{"formula": "(11-20) FeCu2Al4 surface", "sg": "R-3m, no. 166", "case": "10.2 Å thick film", "xc": "DFT-r2SCAN", "near-Fermi-level density of states (DOS, window half-width ≈ 0.2 eV) [states/eV per atom]": 0.417, "spin polarization ratio near the Fermi energy [%]": -8.61, "largest atomic spin magnetic moment [μ_B]": 2.270}
{"formula": "Au5CuBi4", "case": "thin film exposing the (110) face, ca. 12 Å thick", "xc": "DFT-r2SCAN", "near-Fermi-level density of states (DOS, window half-width ≈ 0.2 eV) [states/eV per atom]": 0.480}
{"formula": "MoVS3Se", "sg": "Cm, no. 8", "case": "two-dimensional (2D) nanosheet, 1L", "xc": "vdW-DF3-opt1", "near-Fermi-level density of states (DOS, window half-width ≈ 0.2 eV) [states/eV per atom]": 0.613}
{"formula": "Ti2TaGe2", "sg": "P4/mbm", "case": "(100) surface, 13.5 Å film", "xc": "DFT-HSE06", "near-Fermi-level density of states (DOS, window half-width ≈ 0.2 eV) [states/eV per atom]": 0.534}
{"formula": "BaScSn", "sg": "P4/nmm", "case": "(100) surface, 5.0 Å film", "xc": "r²SCAN+rVV10", "near-Fermi-level density of states (DOS, window half-width ≈ 0.2 eV) [states/eV per atom]": 1.609}
{"formula": "Ag4Al5", "sg": "I4/mmm", "xc": "DFT-HSE06", "near-Fermi-level density of states (DOS, window half-width ≈ 0.2 eV) [states/eV per atom]": 0.301}
{"formula": "(110) Heusler YPd2Sn surface", "case": "9.5 Å thick film", "xc": "HISS", "near-Fermi-level density of states (DOS, window half-width ≈ 0.2 eV) [states/eV per atom]": 0.477}
{"formula": "(11-20) TaNb2WC4 surface", "sg": "R3m, no. 160", "case": "4.7 Å thick film", "xc": "DFT-HSE06", "near-Fermi-level density of states (DOS, window half-width ≈ 0.2 eV) [states/eV per atom]": 0.424}
{"formula": "(110) Sr4RhAg surface", "sg": "C2/c, no. 15", "case": "14.3 Å thick film", "xc": "DFT-r2SCAN", "near-Fermi-level density of states (DOS, window half-width ≈ 0.2 eV) [states/eV per atom]": 0.632}
{"formula": "(100) AgCu surface", "sg": "P4/nmm, no. 129", "case": "8.5 Å thick film", "xc": "DFT-HSE06", "near-Fermi-level density of states (DOS, window half-width ≈ 0.2 eV) [states/eV per atom]": 0.242}
{"formula": "AgCrTe2", "sg": "R-3m, no. 166", "xc": "DFT-PBEsol", "near-Fermi-level density of states (DOS, window half-width ≈ 0.2 eV) [states/eV per atom]": 0.184, "average Fermi velocity [10⁵ m/s]": 3.212, "spin polarization ratio near the Fermi energy [%]": 56.71, "Hill shear modulus [GPa]": 10.59, "E_Hill [GPa]": 29.61, "elastic modulus C11 [GPa]": 54.20}
{"formula": "(100) Pt6Ag5 surface", "sg": "C2/m, no. 12", "case": "7.4 Å thick film", "xc": "r²SCAN+SOC", "near-Fermi-level density of states (DOS, window half-width ≈ 0.2 eV) [states/eV per atom]": 0.838}
{"formula": "(110) Co2CuAl2 surface", "sg": "I4/mmm, no. 139", "case": "8.0 Å thick film", "xc": "DFT-PBEsol", "near-Fermi-level density of states (DOS, window half-width ≈ 0.2 eV) [states/eV per atom]": 0.719, "spin polarization ratio near the Fermi energy [%]": -41.48, "largest atomic spin magnetic moment [μ_B]": 1.227}
{"formula": "(10-10) Mg3Y3AgZn2 surface", "sg": "P-62m, no. 189", "case": "6.5 Å thick film", "xc": "DFT-HSE06", "near-Fermi-level density of states (DOS, window half-width ≈ 0.2 eV) [states/eV per atom]": 0.649}
{"formula": "(0001) Sr2Ca2Zn3 surface", "sg": "R-3m, no. 166", "case": "8.8 Å thick film", "xc": "HSE12", "near-Fermi-level density of states (DOS, window half-width ≈ 0.2 eV) [states/eV per atom]": 0.527}
{"formula": "(001) V2Pt surface", "sg": "Fmmm, no. 69", "case": "11.7 Å thick film", "xc": "DFT-r2SCAN", "near-Fermi-level density of states (DOS, window half-width ≈ 0.2 eV) [states/eV per atom]": 1.373}